Simulation summary

Calculations on PdMgF6 in R-3 (element: F) with PBEsol yield a volume dependence of the average ¹⁹F NMR shielding of 0.87 ppm per % and a largest ¹⁹F CSA span (Ω) of 168 ppm.
Calculations on PtMgF6 in R-3 (element: F) with PBEsol yield a volume dependence of the average ¹⁹F NMR shielding of 1.22 ppm per % and a largest ¹⁹F CSA span (Ω) of 248 ppm.